Calculated properties

[r2SCAN+rVV10] (11-20) surface of α (corundum, R-3c) Ga2O3, Δμ_H2O = -1.5 eV relative to a free H2O molecule at 0 K, lowest-energy termination found (remark: not checked against measurements): adsorbed water coverage = 5.2 H2O per nm²